compound  system  theory  remark  segregation energy from substitutional solution in bulk iridium (negative when the solute is bound) [eV]
Ge solute atom at the Σ3 (112) symmetric tilt grain boundary about [1-10] in fcc Ir  ground-state interstitial site, Γ = 1/0.72 atoms/nm²  DFT (r2SCAN)  this method missed its lab check  1.35